1. Pt(MeCp)Me3 adsorbed on Ru(0001), with a quarter layer of O in hcp hollows (2×2), not dissociated, surface concentration 0.99E14 cm-2: rev-vdW-DF2 (remark: partly dissociated, with a bond stretched by over 18%) shortest adsorbate–surface Pt–Ru distance 2.59 Å